Computed values

According to B2GP-PLYP-D3(BJ)//ωB97X-D3(BJ), the gas-phase DI process e⁻ + IrF$_2$(OH) → 2e⁻ + IrF$_2$⁺ + OH (remark: not checked against measurements) has a thermochemical onset at 0 K of 13.16 eV.

According to ωB97M-V//ωB97X-D3(BJ), the gas-phase dissociative ionization e⁻ + RhO(OH)2 → RhO(OH) + OH⁺ + 2 e⁻ (remark: not checked against measurements) has a thermochemical onset at 0 K of 15.83 eV.

According to ωB97M-V//ωB97X-D3(BJ), F⁻ formation from gaseous HCOF by electron-induced ion-pair dissociation, leaving HCO⁺ (remark: not checked against measurements) has a thermochemical onset at 0 K of 10.02 eV.

At the ωB97M-V//ωB97X-D3(BJ) level, the ionizing electron–Fe(CO)$_4$(NH$_3$) collision producing Fe(CO)$_4$ + NH$_3$⁺ + 2e in the gas phase (remark: not checked against measurements; the double hybrid and the other functionals disagree; a ground state's spin is unsure) shows a thermochemical onset at 0 K of 10.99 eV.

At the B2GP-PLYP-D3(BJ)//ωB97X-D3(BJ) level, O⁻ production by DEA to gas-phase SeOBr with SeBr as the neutral fragment (remark: not checked against measurements) shows a thermochemical onset at 0 K of 2.41 eV.

At the r2SCAN-D4//ωB97X-D3(BJ) level, PF$_3$⁻ formation from Ru(PF$_3$)$_4$ by gas-phase DEA with loss of neutral Ru(PF$_3$)$_3$ (remark: not checked against measurements; a ground state's spin is unsure) shows a thermochemical onset at 0 K of 2.10 eV.

At the PBE0-D3(BJ)//ωB97X-D3(BJ) level, the gas-phase dissociative ionization e⁻ + BCl(NMe2) → BCl⁺ + NMe2 + 2 e⁻ (remark: not checked against measurements) shows a thermochemical onset at 0 K of 13.59 eV.

According to PBE0-D3(BJ)//ωB97X-D3(BJ), Cl⁻ production by DEA to gas-phase IrOCl$_4$ with IrOCl$_3$ as the neutral fragment (remark: not checked against measurements) has a thermochemical onset at 0 K of -2.01 eV.

According to B2GP-PLYP-D3(BJ)//ωB97X-D3(BJ), O⁻ production by DEA to gas-phase CrOCl with CrCl as the neutral fragment (remark: not checked against measurements; spin-contaminated) has a thermochemical onset at 0 K of 3.18 eV.

At the r2SCAN-D4//ωB97X-D3(BJ) level, F⁻ production by DEA to gas-phase SiHFI with SiHI as the neutral fragment (remark: not checked against measurements) shows a thermochemical onset at 0 K of 2.01 eV.

At the ωB97M-V//ωB97X-D3(BJ) level, Cl⁻ production by DEA to gas-phase AlOCl$_2$ with AlOCl as the neutral fragment (remark: not checked against measurements) shows a thermochemical onset at 0 K of -0.27 eV.

At the r2SCAN-D4//ωB97X-D3(BJ) level, the gas-phase dissociative ionization e⁻ + Ir(hfac)(CO) → Ir(hfac)⁺ + CO + 2 e⁻ (hfac: hexafluoroacetylacetonato) (remark: not checked against measurements) shows a thermochemical onset at 0 K of 11.25 eV.

At the PBE0-D3(BJ)//ωB97X-D3(BJ) level, the gas-phase dissociative ionization e⁻ + GaMe(NEt2) → Ga(NEt2) + CH3⁺ + 2 e⁻ (remark: not checked against measurements) shows a thermochemical onset at 0 K of 11.11 eV.

According to PBE0-D3(BJ)//ωB97X-D3(BJ), the gas-phase ion-pair formation e⁻ + TiF4(thf) → TiF3(thf)⁺ + F⁻ + e⁻ (thf: tetrahydrofuran) (remark: not checked against measurements) has a thermochemical onset at 0 K of 8.70 eV.

At the r2SCAN-D4//ωB97X-D3(BJ) level, the gas-phase dissociative electron attachment e⁻ + CMe4 → tBu⁻ + CH3 (parent molecule: neopentane) (remark: not checked against measurements) shows a thermochemical onset at 0 K of 3.45 eV.

At the r2SCAN-D4//ωB97X-D3(BJ) level, the gas-phase dissociative ionization e⁻ + Ir(MeCp) → Ir⁺ + MeCp + 2 e⁻ (remark: not checked against measurements; includes a large, rough spin-orbit shift; a ground state's spin is unsure) shows a thermochemical onset at 0 K of 11.84 eV.